Simulation summary

| Crystal | Symmetry | System | Functional | Remark | Result |
|---|---|---|---|---|---|
| amorphous In-Zn oxide (In:Zn = 5:1) | - | In atom (neighbours O at 2.03, 2.12 and 2.19 Å; H at 1.78 Å; nearest metal Zn at 3.30 Å; 1.78 Å from the defect) at an O vacancy holding one H (charge +1; as H on metal; the missing O was bonded to 4 In; nearest metals In at 2.0 Å, In at 2.4 Å, In at 2.5 Å, In at 2.7 Å and Zn at 3.1 Å) | LAK ΔSCF on r2SCAN geometries | not checked against measurements; a learned potential made the glass; without the cell's charged background, about 0.2 eV higher per unit of positive charge | In 3d chemical shift in binding energy, referenced to the average of all In sites in the defect-free film 0.45 eV |
| monoclinic hafnium oxide | No. 14 | substitutional Al on the Hf site complexed with an O-site vacancy, 4-fold Hf-coordinated O site, mean distance 2.20 Å, total magnetic moment 1 μB for q = 0 and 0 μB for q = -1, metastable configuration for q = 0 | HSE | such barriers missed their lab check, and real ones can be far lower | electron capture barrier Eb (classical, CCD, initial charge state q = 0) 0.09 eV; Marcus barrier for electron capture in charge state 0 0.08 eV |